r²SCAN+U run on CdInPuBr6 (P-31c) finished: mean atoms-in-molecules (AIM) charge on Cd = 1.10 e, mean atoms-in-molecules (AIM) charge on In = 0.79 e, mean atoms-in-molecules (AIM) charge on Pu = 1.96 e, mean atoms-in-molecules (AIM) charge on Br = -0.64 e
r2SCAN run on CaIrIn (P-62m) finished: iridium 5d occupation number per atom = 8.5, centre of gravity of the occupied Ir 5d states with respect to the Fermi energy = -1.90 eV, indium 5s occupation number per atom = 1.3, centre of gravity of the occupied In 5s states with respect to the Fermi energy = -5.86 eV, indium 5p occupation number per atom = 2.2, centre of gravity of the occupied In 5p states with respect to the Fermi energy = -2.97 eV